compound & space group & functional & imaginary part of the interband dielectric function at 3 eV & imaginary part of the interband dielectric function at 5 eV \\
\hline
BaCaCuGe₂Si & Fmmm & r2SCAN & 14 & 7.2 \\
Na₃AuGe₄ & Pmmn & r2SCAN & 14 & 6.8 \\